{"formula": "CoRu", "sg": "P21/m", "case": "on the lattice of CoFe", "xc": "PBEsol", "⟨dNN⟩ [Å]": 2.376, "mean Ru-site bond distance (CN = 8) [Å]": 2.459}
{"formula": "orthorhombic RbNa5S6", "sg": "Amm2", "case": "biaxially strained by +3% in the (010) plane", "xc": "WC", "electron band mass [m0]": 0.39}